{"compound": "La2Au4Al3Si (lanthanum gold aluminum silicide)", "space_group": "#115", "system": "neutral Au-site vacancy (site 1 of 3), 30-atom cell", "method": "PBEsol", "N(E) within ~0.4 eV of E_F [states/eV per atom]": 0.526}